{"formula": "(100) tetragonal Ta2Se surface", "sg": "P4/nmm, #129", "case": "8.4 Å thin film", "xc": "MACE-MPA-0 (machine-learned potential)", "E_surf [J/m^2]": 1.46}
{"formula": "rhombohedral ordered Mg0.6Zn0.4O", "sg": "R-3m, #166", "xc": "PBEsol", "Hill-averaged shear modulus GH [GPa]": 94.67, "E_VRH [GPa]": 239.2, "C11 [GPa]": 311.6, "C12 [GPa]": 100.4}
{"formula": "InGaAs2", "sg": "R3m", "case": "(11-20) surface, 8.4 Å film", "xc": "PBE", "electron affinity χ [eV]": 4.02}
{"formula": "WMoO6", "sg": "Pmc21", "case": "sheet, 2 layers", "xc": "r²SCAN+rVV10", "remark": "doubtful", "electron affinity χ [eV]": 8.14}
{"formula": "orthorhombic LiAgCl2", "sg": "Pmmn, #59", "xc": "PBEsol", "transverse acoustic velocity vT in polycrystalline form [km s⁻¹]": 1.746, "θD^el [K]": 221.2}
{"formula": "orthorhombic Rb2TeBr3Cl3", "sg": "Fmm2, #42", "xc": "HSE03", "remark": "doubtful: it includes the strain energy of another functional's geometry", "energy of mixing ΔE_mix (reference states: Rb2TeCl6 and Rb2TeBr6, both in space group Fm-3m) [meV/atom]": 3.688}
{"formula": "orthorhombic TiTaSi4", "sg": "F222, #22", "case": "Sc-for-Ta substitution, 25% Sc substitution", "xc": "rSCAN", "density of states within about 0.4 eV of the Fermi energy [states/eV per atom]": 0.263}
{"formula": "wolframite-type MgWO4", "sg": "P2/c", "case": "(001) surface, 5.0 Å film", "xc": "PBEsol", "remark": "doubtful: it includes the strain energy of another functional's geometry", "E_surf [J/m^2]": 1.01}
{"formula": "orthorhombic Si2N2O", "sg": "Cmc21, #36", "case": "Sb-for-Si substitution, 1 out of 12", "xc": "PBE+D3(BJ)", "M_tot per cell [μ_B]": 1, "highest spin moment of any atom [μ_B]": 0.476}
{"formula": "ordered InP0.5Sb0.5", "case": "thin film exposing the (11-20) face, around 8 Å in thickness, indices relative to the ordered structure's axes, outermost P exchanged for N", "xc": "PBEsol", "E_vac − EF [eV]": 4.30}
{"formula": "HfZrS4", "sg": "P-3m1", "case": "Se substituting for S (next to 3 Hf), 1 in 16", "xc": "PBE+D3(BJ)", "theoretical width of the largest electronic gap close to EF [eV]": 0.655, "theoretical HOMO-LUMO energy gap ΔEHL [eV]": 0.655}
{"formula": "CdHgSeTe", "sg": "P3m1", "case": "neutral Te vacancy, 36-atom cell, from the pure elements", "xc": "LDA", "remark": "doubtful: it includes the strain energy of another functional's geometry", "defect formation enthalpy ΔHf [eV]": 2.93}
{"formula": "(100) tetragonal FeCoPd surface", "sg": "I4mm, #107", "case": "4.3 Å thin film", "xc": "PET-OMat-S (machine-learned potential)", "E_surf [J/m^2]": 1.89}
{"formula": "trigonal ordered Sn0.5Si0.5C", "sg": "P3m1, #156", "case": "neutral C vacancy defect (next to 4 Si), 32-atom simulation cell", "xc": "r2SCAN", "theoretical HOMO-LUMO energy gap ΔEHL [eV]": 0.074}
{"formula": "NbWSe4", "case": "Bi-for-Nb substitution in a sheet, 16.7% Bi substitution", "xc": "GFN1-xTB (tight binding)", "density of states within about 0.4 eV of the Fermi energy [states/eV per atom]": 0.678}
{"formula": "β-Si3N4", "sg": "P63/m", "case": "(0001) surface, 4.4 Å film", "xc": "PBEsol", "electron affinity χ [eV]": 4.59, "measured": "Si3N4 (amorphous): electron affinity = 2 eV"}